Computed values

Calculations on WNiAl in #65 with r2SCAN yield an a-axis length of 4.053 angstrom, a b-axis lattice constant of 9.857 angstrom, a c lattice constant of 4.056 angstrom, a theoretical density of 11.05 g/cm³ and a mean nearest-neighbor separation of 2.530 angstrom. Calculations on Ca6MoW3O18 in #146 with HSE06+BSE yield an E_b^exc of the direct-exciton ground state of 1.941 eV, an energy of the lowest optically active exciton of 3.685 eV and a n at 589 nm including e–h interaction of 2.003.